Simulation summary

- alpha-aluminium trifluoride (#167), sulfur atom occupying a fluorine lattice site: r2SCAN with HSE06 band edges (remark: this method missed its lab check on levels) zero-phonon line energy E_ZPL for capture of a hole by the defect with charge -1 6.50 eV, Franck–Condon relaxation energy on hole trapping by the -1 charge state 1.47 eV, average phonon energy for hole capture in charge state -1 70 meV, lower-bound estimate of the Huang–Rhys parameter S for hole trapping in charge state -1 21.0, classical barrier ΔEb for non-radiative hole capture in the -1 charge state 4.31 eV, 300 K emission peak width (FWHM) for capture of a VBM hole by the -1 charge state 0.81 eV
- bixbyite yttrium sesquioxide, tantalum atom occupying an yttrium lattice site, 24d site, 6-fold O coordination, mean distance 2.28 Å: HSE06 (remark: a charge may not be stable) zero-phonon line energy E_ZPL for capture of a hole by the defect with charge +1 4.65 eV, Franck–Condon relaxation energy on hole trapping by the +1 charge state 1.08 eV, average phonon energy for hole capture in charge state +1 74 meV, lower-bound estimate of the Huang–Rhys parameter S for hole trapping in charge state +1 14.6, classical barrier ΔEb for non-radiative hole capture in the +1 charge state 2.95 eV, vertical emission energy for radiative hole capture by the +1 state 3.57 eV
- alpha-aluminum(III) oxide, niobium atom occupying an aluminum lattice site: HSE06 E_ZPL (electron capture, initial charge +2) 4.54 eV, Franck-Condon shift dFC for capture of an electron by a center of charge +2 1.25 eV, mean energy of the phonons coupled to electron capture by a center of charge +2 99 meV, lower bound on the HR factor for electron capture at charge +2 12.6, classical activation energy for non-radiative electron capture by a centre of charge +2 2.17 eV, luminescence band maximum for radiative capture of an electron by the defect with charge +2 3.29 eV
- anatase (titanium(IV) oxide), boron atom occupying an oxygen lattice site: DD-RSH-CAM (remark: an unsure finite-size correction) zero-phonon line energy E_ZPL for capture of a hole by the defect with charge +4 4.35 eV, Franck–Condon relaxation energy on hole trapping by the +4 charge state 0.99 eV, average phonon energy for hole capture in charge state +4 95 meV, lower-bound estimate of the Huang–Rhys parameter S for hole trapping in charge state +4 10.4, classical barrier ΔEb for non-radiative hole capture in the +4 charge state 2.85 eV, vertical emission energy for radiative hole capture by the +4 state 3.36 eV
- zinc-blende ZnSe (F-43m), Zr on Zn's site: r2SCAN with HSE06 band edges zero-phonon line energy E_ZPL for capture of a hole by the defect with charge +1 1.35 eV, Franck–Condon relaxation energy on hole trapping by the +1 charge state 0.32 eV, average phonon energy for hole capture in charge state +1 25 meV, lower-bound estimate of the Huang–Rhys parameter S for hole trapping in charge state +1 12.8, classical barrier ΔEb for non-radiative hole capture in the +1 charge state 0.85 eV, 300 K emission peak width (FWHM) for capture of a VBM hole by the +1 charge state 0.31 eV
- ferroelectric lithium metaniobate, chlorine atom occupying an oxygen lattice site: DD-RSH-CAM (remark: this method missed its lab check on levels) zero-phonon line energy E_ZPL for capture of a hole by the defect with charge 0 5.15 eV, Franck–Condon relaxation energy on hole trapping by the 0 charge state 1.10 eV, average phonon energy for hole capture in charge state 0 85 meV, lower-bound estimate of the Huang–Rhys parameter S for hole trapping in charge state 0 13.0, classical barrier ΔEb for non-radiative hole capture in the 0 charge state 3.73 eV, vertical emission energy for radiative hole capture by the 0 state 4.05 eV
- Pb2ZrTiO6 (R3m), Ga on Pb's site, on the 3a site with 9 O neighbours at a mean 2.77 Å: r2SCAN with HSE06 band edges (remark: this method missed its lab check on levels) zero-phonon line energy E_ZPL for capture of a hole by the defect with charge -1 2.21 eV, Franck–Condon relaxation energy on hole trapping by the -1 charge state 1.43 eV, average phonon energy for hole capture in charge state -1 32 meV, lower-bound estimate of the Huang–Rhys parameter S for hole trapping in charge state -1 44.2, classical barrier ΔEb for non-radiative hole capture in the -1 charge state 0.10 eV, 300 K emission peak width (FWHM) for capture of a VBM hole by the -1 charge state 0.68 eV
- 3C-carborundum (#216), iridium atom occupying a silicon lattice site: DD-RSH-CAM zero-phonon line energy E_ZPL for capture of a hole by the defect with charge 0 2.01 eV, Franck–Condon relaxation energy on hole trapping by the 0 charge state 0.27 eV, average phonon energy for hole capture in charge state 0 87 meV, lower-bound estimate of the Huang–Rhys parameter S for hole trapping in charge state 0 3.1, classical barrier ΔEb for non-radiative hole capture in the 0 charge state 2.81 eV, vertical emission energy for radiative hole capture by the 0 state 1.74 eV
- zinc-blende GeSi (#216), strontium atom occupying a germanium lattice site: HSE06 (remark: not converged with the cell's size) E_ZPL (electron capture, initial charge 0) 0.66 eV, Franck-Condon shift dFC for capture of an electron by a center of charge 0 0.16 eV, mean energy of the phonons coupled to electron capture by a center of charge 0 25 meV, lower bound on the HR factor for electron capture at charge 0 6.5, classical activation energy for non-radiative electron capture by a centre of charge 0 0.38 eV, luminescence band maximum for radiative capture of an electron by the defect with charge 0 0.49 eV
- Si2ON2 (Cmc21), interstitial Fe: HSE06 (remark: a lower state may be missing; this method missed its lab check on levels) E_ZPL (electron capture, initial charge +2) 4.08 eV, Franck-Condon shift dFC for capture of an electron by a center of charge +2 0.85 eV, mean energy of the phonons coupled to electron capture by a center of charge +2 80 meV, lower bound on the HR factor for electron capture at charge +2 10.6, classical activation energy for non-radiative electron capture by a centre of charge +2 3.09 eV, luminescence band maximum for radiative capture of an electron by the defect with charge +2 3.23 eV
- GeSi3 (P-4m2), Au on Ge's site, an ordered alloy: DD-RSH-CAM (remark: this method missed its lab check on levels) zero-phonon line energy E_ZPL for capture of a hole by the defect with charge -1 0.56 eV, Franck–Condon relaxation energy on hole trapping by the -1 charge state 0.12 eV, average phonon energy for hole capture in charge state -1 30 meV, lower-bound estimate of the Huang–Rhys parameter S for hole trapping in charge state -1 4.0, classical barrier ΔEb for non-radiative hole capture in the -1 charge state 0.41 eV, vertical emission energy for radiative hole capture by the -1 state 0.44 eV
- wurtzite GaN (P63mc), Cd on Ga's site: DD-RSH-CAM (remark: this method missed its lab check on levels) E_ZPL (electron capture, initial charge 0) 2.73 eV, Franck-Condon shift dFC for capture of an electron by a center of charge 0 0.48 eV, mean energy of the phonons coupled to electron capture by a center of charge 0 59 meV, lower bound on the HR factor for electron capture at charge 0 8.1, classical activation energy for non-radiative electron capture by a centre of charge 0 2.66 eV, luminescence band maximum for radiative capture of an electron by the defect with charge 0 2.25 eV
- tetragonal lead(II) titanate, phosphorus atom occupying an oxygen lattice site, substitutional site 1b, coordination number 1 with Ti ligands, mean bond length at the site 1.76 Å: r2SCAN with HSE06 band edges (remark: this method missed its lab check on levels) E_ZPL (electron capture, initial charge 0) 1.72 eV, Franck-Condon shift dFC for capture of an electron by a center of charge 0 0.59 eV, mean energy of the phonons coupled to electron capture by a center of charge 0 46 meV, lower bound on the HR factor for electron capture at charge 0 12.8, classical activation energy for non-radiative electron capture by a centre of charge 0 0.54 eV, emission linewidth at room temperature for electron capture by the 0 charge state 0.46 eV
- rhombohedral moly disulfide, magnesium atom occupying a molybdenum lattice site: r2SCAN+rVV10 with HSE06 band edges (remark: a lower state may be missing) zero-phonon line energy E_ZPL for capture of a hole by the defect with charge -2 0.87 eV, Franck–Condon relaxation energy on hole trapping by the -2 charge state 0.02 eV, 300 K emission peak width (FWHM) for capture of a VBM hole by the -2 charge state 0.08 eV
- zinc-blende AlAs (F-43m), interstitial Ni: HSE06 (remark: a lower state may be missing; this method missed its lab check on levels) E_ZPL (electron capture, initial charge +1) 1.13 eV, Franck-Condon shift dFC for capture of an electron by a center of charge +1 0.38 eV, mean energy of the phonons coupled to electron capture by a center of charge +1 28 meV, lower bound on the HR factor for electron capture at charge +1 13.3, classical activation energy for non-radiative electron capture by a centre of charge +1 0.38 eV, luminescence band maximum for radiative capture of an electron by the defect with charge +1 0.76 eV
- ceria (CeO2) (Fm-3m), interstitial Al: r2SCAN with HSE06 band edges + a polaron self-interaction correction (remark: a lower state may be missing) zero-phonon line energy E_ZPL for capture of a hole by the defect with charge +2 2.99 eV, Franck–Condon relaxation energy on hole trapping by the +2 charge state 0.61 eV, average phonon energy for hole capture in charge state +2 64 meV, lower-bound estimate of the Huang–Rhys parameter S for hole trapping in charge state +2 9.5, classical barrier ΔEb for non-radiative hole capture in the +2 charge state 2.33 eV, 300 K emission peak width (FWHM) for capture of a VBM hole by the +2 charge state 0.51 eV